Computed values

formula & space group & functional & birefringence δ & refractive index & experiment \\
\hline
scandium aluminum nitride (ScAl7N8) & P3m1, no. 156 & r2SCAN, of the electrons alone, at long wavelengths & 0.029 & 2.127 & - \\
ScSbS3 & Pnma, no. 62 & r2SCANh, of the electrons alone, at long wavelengths & 0.222 & 2.654 & - \\
Rb3KBa4Ti4Nb4O24 & Cm, no. 8 & r2SCAN, of the electrons alone, at long wavelengths & 0.085 & 2.233 & - \\
Bi2In3Sb4S12Cl3 & C2/m, no. 12 & r2SCAN, of the electrons alone, at long wavelengths & 0.314 & 3.047 & - \\
barium niobium oxide (BaNb2O6) & Amm2, no. 38 & r2SCAN, of the electrons alone, at long wavelengths & 0.115 & 2.265 & - \\
zinc titanium molybdenum oxide (ZnTiMoO6) & Pbcn, no. 60 & r2SCANh, of the electrons alone, at long wavelengths & 0.205 & 2.327 & - \\
CuMo2O7 & P2/c & HSE06, on the structure from r2SCAN+U, of the electrons alone, at long wavelengths & 0.135 & 1.900 & - \\
BaHf(BO3)2 & R-3 & r2SCAN0, of the electrons alone, at long wavelengths & 0.110 & 1.723 & - \\
scandium gallium nitride (ScGa7N8) & Cm, no. 8 & r2SCANh, of the electrons alone, at long wavelengths & 0.025 & 2.309 & - \\
hafnium titanium oxide (HfTiO4) & P2/c, no. 13 & r2SCAN, of the electrons alone, at long wavelengths & 0.138 & 2.321 & HfTiO4 (orthorhombic, Pbcn): refractive index 2.08 (film, at 550 nm, as deposited, XPS Hf:Ti 0.48:0.52) \\
rhombohedral BaTiO3 & R3m & r2SCAN, of the electrons alone, at long wavelengths & 0.111 & 2.286 & BaTiO3 (P4mm): size of the birefringence 0.064 (single crystal, at 600 nm), refractive index 2.39 (single crystal, wavelength not explicitly stated) \\
SrMg2O3 & Immm & r2SCAN0, of the electrons alone, at long wavelengths & 0.033 & 1.745 & - \\
LiZnTaO4 & Imma & r2SCANh, of the electrons alone, at long wavelengths & 0.203 & 1.980 & - \\
La2O2Te & P-3m1, no. 164 & r2SCAN, of the electrons alone, at long wavelengths & 0.034 & 2.424 & - \\
Cd2SnGeP4 & I-4, no. 82 & r2SCANh, of the electrons alone, at long wavelengths & 0.024 & 3.139 & - \\
strontium copper oxide (Sr2CuO3) & Immm, no. 71 & HSE06, on the structure from r2SCAN+U, of the electrons alone, at long wavelengths & 0.331 & 2.045 & - \\
chromium niobium oxide (CrNbO4) & Pbcn, no. 60 & PBEsol+U, of the electrons alone, at long wavelengths & 0.108 & 2.712 & - \\
BaSrZr2SeS5 & P2_1/m, no. 11 & r2SCANh, of the electrons alone, at long wavelengths & 0.236 & 2.545 & - \\
LaAsO4 & P6_222, no. 180 & r2SCAN0, of the electrons alone, at long wavelengths & 0.082 & 1.650 & - \\
Na2BiSbS4 & P2_1/m, no. 11 & r2SCAN, of the electrons alone, at long wavelengths & 0.767 & 2.754 & - \\
Zn(NH2)F & Pna2_1, no. 33 & r2SCAN, of the electrons alone, at long wavelengths & 0.118 & 1.629 & - \\
HgZnSi2As3P & Pc, no. 7 & r2SCANh, of the electrons alone, at long wavelengths & 0.068 & 3.307 & - \\
sodium silver aluminum fluoride (Na11AgAl4F24) & R3, no. 146 & r2SCAN, of the electrons alone, at long wavelengths & 0.001 & 1.376 & - \\
lithium bismuth telluride (LiBiTe2) & Fdd2, no. 43 & r2SCAN, of the electrons alone, at long wavelengths & 1.306 & 4.691 & - \\
bismuth beryllium oxide (Bi2BeO4) & Fddd, no. 70 & r2SCANh, of the electrons alone, at long wavelengths & 0.063 & 2.390 & - \\
CaGeN2 & Pna2_1, no. 33 & r2SCAN, of the electrons alone, at long wavelengths & 0.057 & 2.249 & - \\
SiO2 & P-62c, no. 190 & r2SCAN, of the electrons alone, at long wavelengths & 0.023 & 1.365 & SiO2 (phase not stated): size of the birefringence 0.009; SiO2 (quartz, P3121): refractive index 1.544 (optical frequencies) \\
strontium aluminum oxide (SrAl2O4) & C2, no. 5 & r2SCAN, of the electrons alone, at long wavelengths & 0.021 & 1.662 & SrAl2O4 (P21): refractive index 1.649 (at 589 nm, least principal value) \\
Zn(OH)2·H2O & R3 & r2SCAN, of the electrons alone, at long wavelengths & 0.006 & 1.523 & - \\
aragonite-type BaCO3 & - & HSE06, of the electrons alone, at long wavelengths & 0.140 & 1.610 & size of the birefringence 0.148 (witherite, single crystal, at 589 nm), refractive index 1.6 (pigment) \\
CsHgScSe3 & P21/m & HSEsol, of the electrons alone, at long wavelengths & 0.555 & 2.434 & - \\
AsTeBr & R3m & HSE06+D3, of the electrons alone, at long wavelengths & 1.000 & 3.433 & - \\